[r²SCAN+U] Ni6PdO8 [Fm-3m, no. 225]: band gap pressure coefficient = -10.6 meV/GPa, calculated hydrostatic deformation potential of the gap (dE_g/dlnV) = 1.91 eV, calculated logarithmic volume derivative of the minimum direct bandgap = 0.71 eV, d ln M/d ln V = 0.12, incompressibility K = 180 GPa
[r²SCAN] CrMn2SnN [P4/mmm, no. 123]: mean Bader effective charge Q_B of Cr = 0.84 e, mean Bader effective charge Q_B of Mn = 0.80 e, mean Bader effective charge Q_B of Sn = -0.76 e, mean Bader effective charge Q_B of N = -1.69 e
[r²SCAN] Y3MgPd4 [P4/mmm]: volume per atom = 20.2 Å^3/atom
[r²SCAN] Sc6InAl5 [Immm, no. 71]: G = 41.5 GPa, Young's modulus = 106 GPa, Poisson's ratio (μ) = 0.28, volumetric mass density = 3.65 g/cc, incompressibility K = 80.0 GPa, universal elastic anisotropy index = 7.6
[r²SCAN] Ti3Ga7 [C2/m, no. 12]: shortest Ga–Ga distance = 2.65 Å, shortest Ti–Ga bond length = 2.68 Å
[r²SCAN+rVV10] K3Mg2SnCl9 [P-3m1]: energy spacing of the two uppermost valence bands = 1.23 eV
[r²SCAN+rVV10] C12H12O2 [P21/c]: calculated smallest valence-to-conduction band separation at the same k-point = 2.84 eV
[r²SCAN] Pd5AuP [P4/mmm]: number of electrons in occupied 4d states per Pd atom = 9.3, centroid of the occupied Pd 4d PDOS (E_F = 0) = -2.82 eV, number of electrons in occupied 5d states per Au atom = 9.7, centroid of the occupied Au 5d PDOS (E_F = 0) = -3.98 eV, number of electrons in occupied 3p states per P atom = 3.3, centroid of the occupied P 3p PDOS (E_F = 0) = -5.61 eV
[r²SCAN+U] Na2Ce2Cl7 [Imm2, no. 44]: magnetization M = 0.27 μ_B/atom
[r²SCAN+rVV10] C12H10Cl3N2Sb [P-1, no. 2]: formation energy per atom = -0.15 eV per atom
[r²SCAN+rVV10] LaCuBi2 [P4/nmm]: interband ε_2 averaged over 800–2500 nm = 16
[r²SCAN] La2Co3RuSi4 [P-4m2, no. 115]: lanthanum 5d density of states at the Fermi energy per eV per lanthanum atom = 0.76, lanthanum 4f density of states at the Fermi energy per eV per lanthanum atom = 0.075, cobalt 3d density of states at the Fermi energy per eV per cobalt atom = 0.64, ruthenium 4d density of states at the Fermi energy per eV per ruthenium atom = 0.44, silicon 3p density of states at the Fermi energy per eV per silicon atom = 0.30